Simulation summary

Si<sub>0.5</sub>Ge<sub>0.5</sub>(100)-(2×1) slab with one Cl adsorbed on each atom of the surface dimers, reaction Cl* + SiH4 → H* + SiH3Cl, slab cell with a surface area of 1.22 nm²
functional: rev-vdW-DF2//r²SCAN+rVV10
remark: not checked against measurements; one random arrangement of the alloy
ΔE, separated reactants → adsorbed products: -0.12 eV
reaction energy including product desorption, relative to the separated reactants: -0.18 eV